First-principles data

We ran DFT (PBEsol) on BaSnF6 (barium hexafluorostannate) in Fm-3m (-1.6% biaxial strain parallel to (001)) and found that its calculated minimum direct band gap is 5.971 eV.

When Al4SbAsBi2 in I-4 (constrained to the Ga4SbAsBi2 lattice) is calculated with DFT (r2SCAN), the frequency of the lowest Γ-point optical mode (negative values denote imaginary frequencies) is 57.32 1/cm.

When SrAlInSnO6 in R3 is calculated with Hartree-Fock (remark: doubtful: it includes the strain energy of another functional's geometry), the energy relative to the composition-weighted average of SrIn2SnO6 and SrAl2SnO6 in their R-3 forms is 33.80 meV atom⁻¹.

When K2ZnPbO4 in P2/m is calculated with hybrid DFT (HSE06), the calculated Eg is 2.7 eV.

We ran DFT (LDA) on Ti4NiAu in P4/mmm and found that its frequency of the lowest Γ-point optical mode (negative values denote imaginary frequencies) is 87.74 1/cm.

We ran DFT (PBEsol) on Sn3ZnO4 in Pm and found that its hole effective mass mh* harmonically averaged over directions is 1.463 m_e.

When TaTi3CN in Imm2 is calculated with PBEsol+DMFT, the calculated Eg is 0.0 eV.

When ZrMoS4 in Pm (+3% biaxial strain parallel to (001)) is calculated with HSE06+D3(BJ), the electronic density of states near the Fermi level (within about 0.2 eV) is 0.222 states/eV per atom, the energy relative to the unstrained structure is 23.54 meV atom⁻¹ and the mean in-plane stress (negative in compression) is 6.563 GPa.

When GaAs (gallium monoarsenide) in I4mm is calculated with DFT (r2SCAN), the electronic density of states near the Fermi level (within about 0.2 eV) is 0.378 states/eV per atom, the average Fermi velocity is 8.626 10⁵ m/s, the polarization-averaged intraband plasma energy is 6.623 eV, the free-carrier plasma energy in the ab plane is 7.780 eV, the ωp ∥ c is 3.245 eV and the ⟨ρλ⟩ (orientational average) is 11.44 10⁻¹⁶ Ω m².

When Cu2CdSiSTe2Se in Cm ([100]–[010] shear strain: +1.2%) is calculated with DFT (PBEsol), the energy relative to the unstrained structure is 0.159 meV atom⁻¹ and the shear stress τ is 0.180 GPa.

We ran GFN1-xTB (tight binding) on SnC5Si2 in I-4 and found that its transverse wave speed cT in a polycrystalline solid is 5.531 km s⁻¹ and its Debye temperature (elastic) is 847.1 K.

When LiSrCuF6 in P312 (under uniaxial strain of +1.5% in the [1-100] direction) is calculated with hybrid DFT (HSE06), the calculated Eg is 4.2 eV.

When LiFeBr4 in I-4 (constrained to the LiFeCl4 lattice) is calculated with DFT (PBEsol), the highest spin magnetic moment among all atomic sites is 3.640 Bohr magnetons.

We ran DFT (PBEsol) on ordered Mg0.4Cd0.6S in R-3m and found that its calculated Eg is 1.0 eV.

When ZnTa2O6 (zinc tantalate) in P42/mnm (under uniaxial strain of -1.5% in the [001] direction) is calculated with DFT (PBEsol), the energy relative to the unstrained structure is 2.239 meV atom⁻¹ and the stress along the uniaxial loading direction (positive for tension) is -4.202 GPa.

When FrK2F3 in P-3m1 (under uniaxial strain of +1.2% in the [0001] direction) is calculated with SG4 (remark: without LO-TO splitting), the ω_max(Γ) is 262 1/cm.

We ran DFT (PBEsol) on Na2PtS2 in Cmc21 and found that its cell volume per atom is 20 Å³ per atom.

We ran optB88-vdW on ScTiCo4 in F-43m and found that its calculated Eg is 0.0 eV.

When RbO2Cl in Cmcm is calculated with SevenNet-l3i5 (machine-learned potential) (remark: doubtful: it relaxed to a cell whose proportions differ from the given one's by over 8%), the heat of formation is -0.7 eV atom⁻¹.

When Nb3VSi2C2 in P3m1 is calculated with DFT (PBEsol) (remark: without LO-TO splitting), the ω_max(Γ) is 641 1/cm.

We ran MACE-MPA-0+D3(BJ) (machine-learned potential) on Sr2ZnSeO6 in Fm-3m and found that its K0 is 138 GPa.

When K2LiYI6 in R3 is calculated with PET-MAD-S 1.6 (machine-learned potential), the heat of formation is -1.8 eV atom⁻¹.

When Y6CoO12 in R-3 is calculated with DFT (r2SCAN), the frequency of the lowest Γ-point optical mode (negative values denote imaginary frequencies) is 50.50 1/cm.

When TaRu5Si4 in P4/mmm (under an applied pressure of 8 GPa) is calculated with DFT (r2SCAN), the electronic density of states near the Fermi level (within about 0.2 eV) is 0.330 states/eV per atom.